{"formula": "triclinic C22H36CuN6O12", "sg": "P-1", "xc": "r²SCAN+rVV10", "depth of the opposite-spin VBM below the overall VBM [eV]": 0.28, "energy separation between the spin-up and spin-down conduction band minima [eV]": 1.25}
{"formula": "tetragonal AlGa3Mg4Sr2", "sg": "P-4m2", "xc": "r²SCAN", "formation enthalpy [eV/atom]": -0.26}